Calculated properties

DFT-PBEsol gives Cs$_{2}$FCl (R$\bar{3}$m) (-1.2% biaxial strain in the (0001) plane, indexed on the ordered cell) an a of 4.427 Å and a c of 22.91 Å.
In experiments on BeSiN2 (wurtzite, P63mc), the density is 3.24 g/cm³ (calculated from lattice parameters, X-ray). DFT-PBE predicts that chalcopyrite BeSiN$_{2}$ has an a of 4.087 Å, a c of 8.191 Å, a crystal density of 3.161 g/cc, a mean NN distance of 1.766 Å and a separation of the closest pair of atoms of 1.761 Å.
DFT-PBEsol gives YNbSi$_{4}$ (C2) an a of 3.636 Å, a lattice constant b of 15.19 Å and a c of 3.644 Å.
DFT-PBE gives the point defect $\mathrm{Zn_{Al}}$ (site 3 of 3) in ordered Ba$_{0.5}$Sr$_{0.5}$Al$_{4}$ (C2/m) (1 out of 24) an a of 6.353 Å, a lattice constant b of 11.41 Å, a c of 6.316 Å, an avg. dopant–NN distance (5 neighbors) of 2.649 Å and a relative change in mean atomic volume of -0.462 %.
DFT-PBE gives InHCl$_{2}$ (P4/mmm) an a of 5.138 Å, a c of 3.773 Å, a crystal density of 3.113 g/cc, a mean NN distance of 2.228 Å and an average distance d$_{avg}$ from Cl to the 2 nearest atoms of 2.569 Å.
DFT-PBEsol gives the point defect $\mathrm{Pd_{Ru}}$ in BiRuO$_{3}$ (R3c) (25% Pd-doped) an a of 5.741 Å, a c of 12.72 Å and an avg. dopant–NN distance (6 neighbors) of 2.150 Å.
DFT-PBEsol predicts that the point defect $\mathrm{Si_{N}}$ (next to 3 Al and 3 Sc) in Sc$_{2}$AlN$_{3}$ (P$\bar{3}$m1) (3.7% Si-doped) has an a of 3.122 Å, a c of 7.495 Å, an avg. dopant–NN distance (6 neighbors) of 2.445 Å and a relative change in mean atomic volume of 3.034 %.
DFT-r2SCAN gives Mn substituting for Ga (site 3 of 5) in In3Ga5N8 (P3m1) (1 in 15) an a of 3.328 Å, a c of 21.67 Å, an avg. dopant–NN distance (4 neighbors) of 2.005 Å and a relative change in mean atomic volume of 0.197 %.
DFT-PBEsol gives ScAlN2 (Cmmm) (under +1.6% of biaxial strain in the (110) plane ({100} on the underlying cubic axes)) an a of 4.254 Å, a lattice constant b of 4.363 Å and a c of 4.384 Å.
DFT-PBE gives HfMoO$_{5}$ (Pm) an a of 3.965 Å, a lattice constant b of 3.796 Å, a c of 6.562 Å, a crystal density of 6.038 g/cc, a mean NN distance of 1.889 Å and an average distance d$_{avg}$ from Mo to the 6 nearest atoms of 1.939 Å.
DFT-PBE predicts that AuCuSnBi (P3m1) has an a of 4.439 Å, a c of 5.370 Å, a crystal density of 10.66 g/cc, a mean NN distance of 2.734 Å and a separation of the closest pair of atoms of 2.626 Å.
DFT-PBEsol gives the point defect $\mathrm{Ge_{Sc}}$ in ordered Sc$_{0.25}$Ga$_{0.5}$Al$_{0.25}$N (P$\bar{4}$2m) (1 out of 4) an a of 4.560 Å, a c of 4.516 Å, an avg. dopant–NN distance (4 neighbors) of 1.898 Å and a relative change in mean atomic volume of -0.816 %.
DFT-PBEsol gives a (0001)-oriented film of Ti (with a thickness of about 12 Å) an a of 2.897 Å, a mean NN distance of 2.751 Å and a height difference Δz between the highest and lowest atoms of 8.992 Å.
rVV10 gives the point defect $\mathrm{Bi_{Pt}}$ (next to 3 S and 3 Se) in Pt$_{3}$S$_{4}$Se$_{2}$ (P$\bar{3}$m1) (8.33% Bi-doped) an a of 3.705 Å, a c of 15.60 Å, an avg. dopant–NN distance (6 neighbors) of 2.772 Å and a relative change in mean atomic volume of 2.704 %.
DFT-PBEsol predicts that Ga$_{4}$Al$_{3}$PAs$_{6}$ (R3m) has an a of 3.989 Å and a c of 68.36 Å.
DFT-PBEsol predicts that SrCd2PSb (P3m1) has an a of 4.510 Å and a c of 7.483 Å.
DFT-r2SCAN gives ordered TiPtGe$_{0.5}$Si$_{0.5}$ (R3m) an a of 4.175 Å, a c of 20.48 Å, a crystal density of 9.452 g/cc, a mean NN distance of 2.536 Å and a separation of the closest pair of atoms of 2.516 Å.
As measured, ZrTe2 (P-3m1) has a = 3.95 Å (CdI2 type). PBE+D3(BJ) gives ZrTe$_{2}$ (P$\bar{3}$m1) an a of 3.875 Å and a c of 6.534 Å.
DFT-PBEsol predicts that Ge substituting for Al (site 4 of 4) in Al4P3Sb (R3m) (1 in 16) has an a of 3.992 Å, a c of 38.99 Å, an avg. dopant–NN distance (4 neighbors) of 2.436 Å and a relative change in mean atomic volume of 0.132 %.
DFT-PBEsol predicts that ordered MgSn$_{0.5}$Ge$_{0.5}$O$_{3}$ (R3) has an a of 5.132 Å and a c of 13.86 Å.
DFT-PBEsol gives the point defect $\mathrm{Sb_{Te}}$ in ordered CdSe$_{0.5}$Te$_{0.5}$ (P$\bar{4}$m2) (12.5% Sb-doped) an a of 4.444 Å, a c of 6.296 Å, an avg. dopant–NN distance (4 neighbors) of 2.732 Å and a relative change in mean atomic volume of -0.201 %.
PBE+D3(BJ) predicts that ordered InTe$_{0.25}$Se$_{0.25}$S$_{0.5}$ (R3m) has an a of 4.035 Å and a c of 49.42 Å.
DFT-r2SCAN gives the point defect $\mathrm{W_{Ta}}$ in Ta$_{4}$BC (P4/mcc) (1 out of 16) (remark: doubtful: the cells may differ in a second way, such as a distortion that only some of them made, so their differences needn't come from the stated change) an a of 5.644 Å, a c of 4.959 Å, an avg. dopant–NN distance (4 neighbors) of 2.389 Å and a relative change in mean atomic volume of -0.573 %.
DFT-PBEsol predicts that In substituting for Si in Co2HfSi2 (I4/mmm) (10% In) has an a of 3.724 Å, a c of 9.650 Å, an avg. dopant–NN distance (5 neighbors) of 2.431 Å and a relative change in mean atomic volume of 3.277 %.